Compound & Symmetry & Method & Result & experiment \\
\hline
Cs$_4$Pb$_3$Sn & P$\bar{4}$3n & DFT-HSE06 & theoretical band gap 1.2 eV & - \\
Ba$_3$Cu$_2$O$_5$ & Immm & r2SCAN+U & net moment 0.0 μB per atom & - \\
zirconium oxide & Pbca & DFT-r2SCAN & theoretical band gap 4.4 eV & ZrO2 (phase not stated): band gap 5.8 eV (gate oxide) \\
Li3B2C6 & Fmm2 & DFT-r2SCAN & phonon-limited resistivity at 300 K along the best direction in r2SCAN 5.42 μΩ cm; ratio of the highest to the lowest resistivity by direction in r2SCAN 2.70; phonon-limited resistivity at 77 K by Ziman's formula in r2SCAN 0.32 μΩ cm; rise of the phonon-limited resistivity with temperature at 300 K in r2SCAN 0.610 % per K; Drude lifetime of the electrons at 300 K in r2SCAN 28.4 fs; plasma energy in r2SCAN 4.62 eV & - \\
SrLa2Nb2WO12 & C2/c & DFT-r2SCAN & net moment 0.0 μB per atom & - \\
perovskite sodium metaantimonate & - & DFT-r2SCAN & theoretical band gap 2.1 eV & NaSbO3 (ilmenite, R-3): band gap 3.6 eV \\
Sc$_2$NSe & P6$_3$/mmc & r2SCAN, from the Fermi surface & mean plasma frequency 3.51 eV & - \\
GaCrF$_6$ & P312 & r2SCAN+U & volume 11 Å³ per atom & - \\